DFT results

When V_Al^{0} in CsCl-type nickel monoaluminide (32-atom simulation cell, Ni-rich chemical potentials) is calculated with PBEsol, the defect formation energy is 1.37 eV.
When V_O^{0} (site 4 of 5) in In2GeSiO7 in Cm (33-atom supercell, elemental reference states) is calculated with PBEsol, the defect formation energy is 5.24 eV.